At the DFT (PBEsol) level, Rb2Sn2O3 (#166) (sheared by +2.4% between the [1-100] and [0001] axes) shows a strain-induced change in total energy of 0.510 meV/atom and a shear component of the stress tensor of 0.299 GPa.